crystal, case, theory, remark, surface energy (mean of both faces) [J/m²], energy relative to the bulk monoclinic (P21/c) phase [meV per cation], magnitude of the difference between its faces' vacuum levels [eV]
"free-standing ZrO2 slab (parent phase: monoclinic P21/c, orientation: (010), cation layers: 5)", nothing adsorbed on either face, r²SCAN on r²SCAN+rVV10 geometries, not checked against measurements; it may have no barrier to the lower form; only metastable, 1.74, 580.9, 0.16